Computed values

crystal, symmetry, functional, calculated bandgap [eV]
TeS2, P41212, DFT-LDA, 0.72
orthorhombic TiSiO4, "Cmmm, No. 65", HSE12s, 3.00